Calculated properties

1. triclinic NiPdRu2SiGe3 [P1], P1 order with 50% unlike pairs: PET-OMat-S (machine-learned potential) average volume per atom 14.7 Å^3/atom
2. Co3Al3Si [R-3m]: optB86b-vdW net magnetization 0.11 μB per atom
3. rhombohedral Hf2NiFeO6 [R3]: PBEsol (remark: doubtful) 589 nm extinction coefficient 0.028
4. γ-MoC: HLE17 density of electronic states g(E) within roughly 0.2 eV on either side of the Fermi level 0.238 states/eV per atom, mean Fermi speed 5.505 10⁵ m/s
5. rhombohedral Al4Ni2PtW [R3m]: r2SCAN average volume per atom 13.3 Å^3/atom
6. tetragonal RhK2CsO2 [I4/mmm], +2% biaxial strain in the (001) plane: PBEsol net magnetization 0.33 μB per atom
7. tetragonal Au3Zr5 [P4/mmm]: MACE-MPA-0 (machine-learned potential) bulk modulus K 123 GPa
8. monoclinic C2H2N6O4 [P21/c], at 6 GPa: HSE06+D3(BJ) (remark: without LO-TO splitting) highest Γ-point phonon frequency 3254 cm⁻¹
9. tetragonal SnAg4Au4 [I4/mmm]: HSE06 theoretical band gap 0.00 eV
10. cubic MnKRbF6 [F-43m], spins parallel: evGW@r2SCAN theoretical band gap 9.47 eV
11. tetragonal AlZnZr2 [P4/mmm]: HSE06 E_f -0.38 eV per atom
12. cubic AuLa [Pm-3m]: AM05 (remark: doubtful: it includes the strain energy of another functional's geometry) relative total energy (Pnma phase taken as zero) 57.59 meV per atom